Computed values

crystal  case  theory  lattice thermal conductivity along the most conductive direction at 295 K (BTE, r2SCAN) [W/m-K]  lattice contribution to the thermal conductivity at 295 K (directional average, single isotope per element, r2SCAN + BTE) [W/m-K]  four-phonon scattering fraction for heat-carrying modes at 295 K from the Boltzmann transport equation with r2SCAN [%]  phonon MFP at 50% of cumulative κL at 295 K from the Boltzmann transport equation with r2SCAN [nm]  κ_lat along the a axis at 295 K from the phonon Boltzmann equation in r2SCAN [W/m-K]  BTE-calculated b-direction phonon thermal conductivity κph at 295 K in r2SCAN [W/m-K]
bixbyite lutetium(III) oxide  temperature: 295  r2SCAN meta-GGA  14.09  14.15  2.3  162.3  14.09  14.09